Simulation summary

compound, space group, system, method, remark, result
W2N3, Cm, "neutral W interstitial, 30-atom cell, W-rich", r²SCAN+SOC, doubtful: it includes the strain energy of another functional's geometry, ΔEf 2.09 eV
Al3InAs3Sb, "Cm, #8", -, LDA, -, me* 0.07 m0